DFT results

compound; space group; system; method; remark; result
MgInZr8Cu2; I4/mmm; -; HISS; -; cell volume per atom 21.2 A^3/atom
LaLuScMg3; I4/mmm; -; HSE; -; cell volume per atom 27.0 A^3/atom
YCu2Sn; Fm-3m; -; GGA-PBEsol; -; formation energy -0.40 eV atom⁻¹
In3GaN2As2; Cm; -1% biaxial strain in the (010) plane; r²SCAN; -; cell volume per atom 19.6 A^3/atom
ordered LiSn0.5Ge0.5Se1.5S0.5; Cm; +1.6% biaxial strain in the (100) plane; r²SCAN; without LO-TO splitting; highest optical phonon frequency at Γ 348 cm-1
Co2In3; P-3m1; -; r²SCAN; -; cell volume per atom 17.8 A^3/atom
TaPt; Pmma; -; GGA-PBEsol; -; cell volume per atom 15.9 A^3/atom
OsPt5; Cmmm; -; PET-OMat-S (machine-learned potential); -; bulk modulus K 251 GPa